When Ca4H5F3 in P-43m is calculated with mBEEF, the volume is 14.0 Å³/atom.

When AlVO4 in F-43m is calculated with PBEsol+U, the G$_{H}$ is 22.94 GPa, the E$_{Hill}$ is 63.89 GPa, the C$_{11}$ is 118.0 GPa, the C$_{12}$ is 89.72 GPa and the C$_{44}$ is 31.73 GPa.